DFT results

compound & system & method & remark & adsorbed-product state energy with respect to the isolated reactants [eV] \\
\hline
clean Ru(0001) & reaction PhSH → S* + C6H5* + H* (in which further bonds part too; PhSH = benzenethiol), supercell area of 1.01 nm² & rev-vdW-DF2//r2SCAN+rVV10 & not checked against measurements; other bonds change too & -5.07 \\
bare Mo(110) & reaction AlMe2(OiPr) → C5H12AlO* + H* (by C-H scission; AlMe2(OiPr) = isopropoxodimethylaluminium), 1.12 nm² cell & rev-vdW-DF2//r2SCAN+rVV10 & not checked against measurements; other bonds change too & -3.39 \\